DFT (r2SCAN) gives a neutral N vacancy (site 1 of 4) in GeSi2N4 (space group R3m) (28-atom cell, from the pure elements) (remark: doubtful: it includes the strain energy of another functional's geometry) a defect formation enthalpy ΔHf of 3.58 eV.

PBE+D3(BJ) gives neutral P on the Sb site (P_Sb) in orthorhombic In4PAs2Sb (space group Pmm2) (vs. pure elements, 32 atoms/cell) (remark: doubtful: it includes the strain energy of another functional's geometry) a defect formation enthalpy ΔHf of -0.05 eV.

vdW-DF2 gives neutral C on the Si site (C_Si) (site 5 of 7) in monoclinic ordered Sn0.125Si0.875C (space group Pm) (vs. pure elements, 32 atoms/cell) (remark: doubtful: it includes the strain energy of another functional's geometry) a defect formation enthalpy ΔHf of 3.12 eV.

PW91 predicts that a neutral Ge vacancy defect (Vac_Ge) (7-fold site) in hexagonal ordered Pt2Ge1.5Si1.5 (space group P-6m2) (vs. pure elements, 30 atoms/cell) (remark: doubtful: it includes the strain energy of another functional's geometry) has a defect formation enthalpy ΔHf of 0.48 eV.